DFT (PBEsol) run on In2Ga3Al3N8 (Pm), +0.5% biaxial strain in the (100) plane finished: volume per atom = 12.0 Å³ per atom
DFT (PBE) run on Ti2GaAl (Cmmm) finished: transverse elastic wave velocity in the polycrystal = 3.764 km/s, elastic Debye temperature θD = 494.0 K
revPBE run on CoVSe4 (Cmmm), at 5 GPa finished: average DOS within approximately ±0.2 eV of the Fermi level = 0.699 states/eV per atom
vdW-DF-cx run on Co2RhNiP2 (P-62m) finished: maximum site-projected spin moment = 0.305 μB